| compound | space group | case | theory | remark | result |
|---|---|---|---|---|---|
| Nb2MoCo | P4/mmm | - | SevenNet-l3i5 (machine-learned potential) | - | bulk modulus B 205 GPa |
| PdSi2P3 | Imm2 | neutral Si interstitial, 30-atom cell, from the pure elements | LAK | doubtful: it includes the strain energy of another functional's geometry | E_form 3.41 eV |
| Hf2RuAl3 | R-3m | neutral C at an interstitial site, 24-atom cell | r²SCAN | - | DOS within ~0.4 eV of EF 0.602 states/eV per atom |
| (101) Nb5Te4 surface | I4/m | 3.4 Å film | SOGGA | doubtful: it includes the strain energy of another functional's geometry | surface energy γ 1.38 J m⁻² |